At the r2SCAN + Kubo-Greenwood on PBEsol geometries level, antisite disorder in Pd$_2$Al$_3$ [P-3m1, no. 164] (LRO parameter 0.00, ordered = 1, random = 0, no phonons, orientation-averaged) (remark: not checked against measurements; the lattice partly rebuilt itself on relaxing; a cell changed shape, which a film might not allow; not fully relaxed) shows a ρ$_0$ of 118 μΩ cm. At the PBEsol + Kubo-Greenwood level, randomly placed Si atoms on Ta sites in TaN [P-6m2, no. 187] (mean over directions with stationary atoms, defect-to-lattice-site ratio 5.9:100, or 12% of the tantalum positions) (remark: not checked against measurements; the cells have too few levels near the Fermi level for a sure extrapolation; unreliable and perhaps mostly an artifact, as the method gives even the perfect crystal a sizable resistivity; the host has few or slow carriers, so it may be off severalfold) shows a ρ$_0$ of 620 μΩ cm and a residual resistivity per unit defect concentration of 110 μΩ cm per % of sites. At the LDA + Kubo-Greenwood on PBEsol geometries level, randomly placed Si vacancies in ZrSi [Cmcm] (6.2 per 100 lattice sites, or 12% of the Si sites, atoms at rest, averaged over directions) (remark: not checked against measurements) shows a ρ$_0$ of 149 μΩ cm and a residual resistivity per unit defect concentration of 24 μΩ cm per % of sites. At the PBEsol + Kubo-Greenwood level, the amorphous phase of Ti$_{54}$C$_{36}$N$_{10}$ (liquid-quenched, without atomic vibrations) (remark: the same calculation in r2SCAN missed its lab check on glasses; some light atoms bonded to each other; a learned potential made the glass) shows a zero-temperature resistivity of 234 μΩ cm. According to LDA + Kubo-Greenwood on PBEsol geometries, randomly placed interstitial O atoms in Al$_3$Sc [Pm-3m, no. 221] (defect-to-lattice-site ratio 12.0:100, frozen ions, orientationally averaged) (remark: not checked against measurements) has a ρ$_0$ of 152 μΩ cm and a residual resistivity per unit defect concentration of 13 μΩ cm per % of sites. According to LDA + Kubo-Greenwood on PBEsol geometries, randomly placed interstitial H atoms in Al [Fm-3m, no. 225] (defect-to-lattice-site ratio 2.9:100, frozen ions, orientationally averaged) (remark: not checked against measurements) has a ρ$_0$ of 2.2 μΩ cm and a residual resistivity per unit defect concentration of 0.76 μΩ cm per % of sites. At the r2SCAN + Kubo-Greenwood on PBEsol geometries level, randomly placed Zr vacancies in ZrN [Fm-3m, no. 225] (mean over directions with stationary atoms, defect-to-lattice-site ratio 5.8:100, or 12% of the zirconium positions) (remark: not checked against measurements) shows a ρ$_0$ of 64.4 μΩ cm and a residual resistivity per unit defect concentration of 11 μΩ cm per % of sites. According to r2SCAN + Kubo-Greenwood on PBEsol geometries, randomly placed Si vacancies in OsSi [Pm-3m, no. 221] (mean over directions with stationary atoms, defect-to-lattice-site ratio 6.1:100, or 12% of the silicon positions) (remark: not checked against measurements; spin-orbit coupling, which is left out, would probably raise it) has a ρ$_0$ of 30.6 μΩ cm and a residual resistivity per unit defect concentration of 5.0 μΩ cm per % of sites.